Simulation summary

According to GGA-PBEsol, a (10-10) slab of rhombohedral Sc4Ru3Ga (space group R-3m, No. 166) (3.9 Å film) has an electron work function of 3.2 eV.
According to GGA-PBEsol, the (100) surface of RhPt2Zn (space group I4/mmm) (3.8 Å film) has a total magnetic moment per atom of 0.0 μB per atom.
According to r²SCAN+SOC, a neutral Sr interstitial in SrPt2Zn4 (space group P42/mnm) (28-atom cell) has a D(E) averaged from about 0.4 eV below to about 0.4 eV above EF of 0.277 states/eV per atom.
According to rev-vdW-DF2, monoclinic Ba3Pt7Ga2 (space group C2/m, No. 12) has a D(E) averaged from about 0.4 eV below to about 0.4 eV above EF of 0.390 states/eV per atom.
At the rVV10 level, a neutral V_S center (site 5 of 5) in triclinic TiSn3S5Se3 (space group P1, No. 1) (24-atom cell, from the pure elements) shows an E_f of 1.0 eV.
At the evGW0@PBEsol level, tetragonal CdInGaGeN4 (space group I-4, No. 82) shows a calculated band-gap energy of 1.4 eV.
At the TM level, a neutral V_Cu center (4-fold site) in hexagonal copper(II) sulfide (36-atom cell) shows a D(E) averaged from about 0.4 eV below to about 0.4 eV above EF of 0.385 states/eV per atom.
According to rev-vdW-DF2, a neutral Rh-on-Ge antisite in CaPdRhGe2 (space group I-4m2) (25-atom cell) has a D(E) averaged from about 0.4 eV below to about 0.4 eV above EF of 0.517 states/eV per atom.
According to LDA, monoclinic Hf4Nb2Al3C3 (space group C2/c, No. 15) has a D(E) averaged from about 0.4 eV below to about 0.4 eV above EF of 0.358 states/eV per atom.
According to r²SCAN+D3(BJ), a Zn_Al center (next to 1 In and 3 Se) in trigonal InGa2AlSe4 (space group P3m1, No. 156) (1 in 6) has a cell length a of 3.826 angstrom, a c-axis lattice parameter of 32.30 angstrom, a mean dopant–neighbour distance over the 4 closest atoms of 2.505 angstrom and a ΔV_atom/V_atom of -0.887 %.
At the GGA-PBEsol level, orthorhombic Pd5Ni4 (space group Immm, No. 71) shows a D(E) averaged from about 0.4 eV below to about 0.4 eV above EF of 1.459 states/eV per atom, a degree of spin polarisation around EF of -57.52 % and a highest spin moment of any atom of 0.840 μ_B.
According to HISS, a neutral V_Ca center in hexagonal CaC6 (space group P63/mmc, No. 194) (42-atom cell) has a D(E) averaged from about 0.4 eV below to about 0.4 eV above EF of 0.168 states/eV per atom.
At the SevenNet-0 (machine-learned potential) level, monoclinic La5NO2Se2S2 (space group C2/m, No. 12) shows a bulk modulus B of 69 GPa.
According to r²SCAN, a Ge_Pd center in L10 MnPd (space group P4/mmm, No. 123) (1 in 16) has a cell length a of 2.841 angstrom, a c-axis lattice parameter of 3.674 angstrom, a mean dopant–neighbour distance over the 12 closest atoms of 2.768 angstrom and a ΔV_atom/V_atom of -0.366 %.
At the GGA-PBEsol level, a (100) slab of orthorhombic cadmium telluride (CdTe) (space group Pbca, No. 61) (7.8 Å film) shows a valence band maximum below the vacuum level of 5.4 eV. In experiments on CdTe (F-43m), the ionisation energy is 5.7 eV.
According to r²SCAN, tetragonal Ca2Pb2Te3S (space group I4/mmm, No. 139) has a bulk modulus B of 44 GPa.
At the GGA-PBEsol level, Pt substituting for Cu in Sc4AgCu (space group P4/mmm) (1 in 4) shows a D(E) averaged from about 0.4 eV below to about 0.4 eV above EF of 1.273 states/eV per atom, a degree of spin polarisation around EF of 7.20 %, a M_tot per cell of 5.967 μ_B and a highest spin moment of any atom of 0.308 μ_B.
According to r²SCAN+SOC, the (100) surface of AuAg2 (space group Immm) (8.5 Å film) (remark: doubtful: it includes the strain energy of another functional's geometry) has a surface formation energy of 1.1 J/m^2.
According to HSE, an Y_Sn center in ζ′-Au5Sn (1 in 4) (remark: doubtful: it includes the strain energy of another functional's geometry) has a ΔE_sub of -2.3 eV.
At the r²SCAN level, a neutral Cl_i center in rhombohedral Na2CdSnCl6 (space group R3, No. 146) (40-atom cell, from the pure elements) shows an E_f of 0.7 eV.
At the r²SCAN level, a (100) slab of monoclinic Zr2TiN2 (space group C2/m, No. 12) (9.2 Å film) shows a D(E) averaged from about 0.2 eV below to about 0.2 eV above EF of 0.807 states/eV per atom.
At the HSEsol level, a (11-20) slab of rhombohedral PdNiCu2 (space group R-3m, No. 166) (5.2 Å film) shows a calculated band-gap energy of 0.0 eV.
According to HSE06+D3(BJ), monoclinic Nb3Te5Se (space group Cm, No. 8) has a V/N of 24 Å³ per atom.
According to r²SCAN, a (100) thin film of Au2InSn (about 8 Å thick ({11-20} on the underlying hexagonal axes), with Sb for the outermost In) has a D(E) averaged from about 0.2 eV below to about 0.2 eV above EF of 0.413 states/eV per atom.